[SCAN] ordered Hf3Te0.5Se1.5 (Amm2, orthorhombic): density of states N(E) averaged over approximately EF ± 0.2 eV = 0.295 states/eV per atom
[PBEsol] NiPd2 (I4/mmm, tetragonal): density of states N(E) averaged over approximately EF ± 0.2 eV = 1.523 states/eV per atom, average electron speed at the Fermi level = 2.893 10⁵ m/s, spin polarisation near the Fermi level = -68.91 %, shear modulus (VRH average) = 76.09 GPa, modulus of elasticity (Hill average) = 203.3 GPa, C11 = 310.6 GPa
[vdW-DF3-opt2] SnAu2 (I4/mmm, tetragonal): density of states N(E) averaged over approximately EF ± 0.2 eV = 0.278 states/eV per atom
[r²SCAN+rVV10] In3Ni2ZnMg3 (P-62m, hexagonal): density of states N(E) averaged over approximately EF ± 0.2 eV = 0.234 states/eV per atom